DFT results

Crystal, Space group, Case, Theory, Remark, Result
amorphous SiO2 with 4.1 OH per nm², -, "reaction O-H* + RuO4 → O-RuO3(OH)* at a full inhibitor layer of CF3COOH (bound by CF3COOH + OH* → C2O2F3* + H2O; 3.4 per nm²), less one molecule per cell,, 1.45 nm² cell, gas at 10 Pa", transition-state theory on HSE06-D3(BJ)//r2SCAN+rVV10, "not checked against measurements; one patch of a glass that a learned potential made; the product can fall back, so it assumes a further step that takes 1 s; the slab has a lower form; with estimated vibrations", "log10 of net reaction events per site per second at 150 °C, disregarding competing reactions -22.1; log10 of net reaction events per site per second at 250 °C, disregarding competing reactions -20.2; log10 of net reaction events per site per second at 350 °C, disregarding competing reactions -18.9"
rupture of the Si–O bond of SiF₃-OSiH₃ (a molecular model of SiO₂) by H₂PO₄⁻-assisted water attack in aqueous medium, -, "3 additional explicit waters, etchant concentration 1 mol/L, associative mechanism, alternative to the lowest-energy path located", PBE0-D3(BJ)/SMD//B3LYP-D4, this method missed its lab check, Gibbs free energy barrier at 25 °C (largest rise from the reactants or any preceding minimum) 51.8 kJ mol⁻¹
gaseous CH3CF2, -, "name: 1,1-difluoroethyl radical", ωB97M-V//ωB97X-D3(BJ), -, cation relaxation energy (E_relaxed − E_neutral geometry) -1.47 eV
electron-induced loss of a singly charged fluorine cation from gas-phase MgF₂ leaving neutral MgF and 2 free electrons, -, -, CCSD(T)//ωB97X-D3(BJ), not checked against measurements, thermochemical threshold E_th(0 K) 23.37 eV
IGZO, P2/m, "(Mg_{Zn}–Sn_{Ga}) defect complex, ordered rows of gallium and zinc, defect charge +1", DFT-r2SCAN, "such values missed their lab check, which had only other elements", "initial-state shift in Zn 2p core-electron binding energy (ΔCEBE) from its perfect-crystal value, for a single atom 2.8 Å from the defect center 0.59 eV; initial-state shift in Ga 2p core-electron binding energy (ΔCEBE) from its perfect-crystal value, for a single atom 3.6 Å from the defect center 0.31 eV; initial-state shift in Zn 2p core-electron binding energy (ΔCEBE) from its perfect-crystal value, for a single atom 3.6 Å from the defect center 0.53 eV; initial-state Ga 2p ΔBE referenced to the defect-free host (1 atom, distance to defect center 4.3 Å, algebraic minimum over 2 nonequivalent sites at that distance) 0.27 eV; initial-state chemical shift of the gallium 2p binding energy, referenced to the perfect lattice, for the atom with the higher value of 2 distinct kinds lying 4.3 Å from the centre of the defect 0.52 eV"
"Si0.5Ge0.5(100)-(2×1), with one H on each dimer atom", -, "etch step (*Ge)(*GeH)(*Si)Si(OH) + H2O(g) → (*Ge)(*GeH)Si(OH)2 + *SiH (H2O breaking the Si-Si back bond), at the Si that starts bonded to O at 1.66, Si at 2.36, Ge at 2.40 and Ge at 2.47 Å, whose 2.36 Å bond breaks, 1.22 nm² cell", transition-state theory on rev-vdW-DF2//r2SCAN+rVV10, r2SCAN+rVV10 missed its lab check on barriers; one random arrangement of the alloy, log10 of the rate of passage through the TS in s⁻¹ per free site from the gas-phase reactant at 1 Torr and 25 °C -15.8; log10 of the rate of passage through the TS in s⁻¹ per free site from the gas-phase reactant at 1 Torr and 250 °C -8.2; log10 of the rate of passage through the TS in s⁻¹ per free site from the gas-phase reactant at 1 Torr and 600 °C -4.0; log10(k/s⁻¹) for barrier crossing from the adsorbed state at 25 °C -13.3; log10(k/s⁻¹) for barrier crossing from the adsorbed state at 250 °C -2.7; log10(k/s⁻¹) for barrier crossing from the adsorbed state at 600 °C 3.0
wurtzite InN, P63mc, "Zn on In's site, charge -1, no free-carrier scattering, 1e20 defects/cm³, averaged over directions", HSE06 (partly with r2SCAN force constants) + T-matrix and Boltzmann transport, the same calculation in r2SCAN missed its lab check on dopants that give free carriers; the defect's scattering is probably a little low, κ_lat(200 K) 150 W m-1 K-1; κ_lat(400 K) 72.2 W m-1 K-1; κ_lat(600 K) 46.5 W m-1 K-1
EtSH adsorbed on bare C54-TiSi2(001), -, "coverage 0.64 per nm², intact", r2SCAN+rVV10, "the thin slab distorts; the surface is metastable, as it has a lower form", length of the shortest adsorbate-to-surface S-Ti bond 2.56 Å; maximum adsorption-induced S–C bond length change 0.014 Å